First-principles data

formula, symmetry, system, theory, result
ZrCrGe, "P-62m, #189", -, DFT (r2SCAN), density of states within about 0.2 eV of the Fermi level 0.428 states/eV per atom; spin polarisation near the Fermi level -17.93 %; largest spin moment on one atom 2.462 μB
Ba3Au4Cu2, "C2/m, #12", -, DFT (PBEsol), density of states within about 0.2 eV of the Fermi level 0.399 states/eV per atom; shear modulus (Hill average) 20.94 GPa; Young's modulus (Hill average) 55.52 GPa; Poisson's ratio (Hill average) 0.326; longitudinal speed of sound in a polycrystal 2.933 km/s; transverse speed of sound in a polycrystal 1.491 km/s
Au2Cu8Si, C2/m, "(100) surface, 6.3 Å film", DFT (r2SCAN), density of states within about 0.2 eV of the Fermi level 0.375 states/eV per atom
AsTe2, P-3m1, -, HISS, density of states within about 0.2 eV of the Fermi level 0.574 states/eV per atom
YZrCo2, "P4/mmm, #123", -, DFT (PBEsol), density of states within about 0.2 eV of the Fermi level 0.769 states/eV per atom; spin polarisation near the Fermi level -6.82 %; shear modulus (Hill average) 43.95 GPa; Young's modulus (Hill average) 116.8 GPa; elastic constant C11 183.1 GPa; elastic constant C12 62.46 GPa
(10-10) Fe2Co3Ge surface, "P-3m1, #164", film thickness 10.3 Å, DFT (PBEsol), density of states within about 0.2 eV of the Fermi level 0.679 states/eV per atom; spin polarisation near the Fermi level -33.23 %; largest spin moment on one atom 2.954 μB
AuIn4Sb, R-3m, -, hybrid DFT (HSE06), density of states within about 0.2 eV of the Fermi level 0.357 states/eV per atom
WMoGe2, -, "(11-20) thin film, ~10 Å thick, outermost Ge replaced by As", GAM, density of states within about 0.2 eV of the Fermi level 0.657 states/eV per atom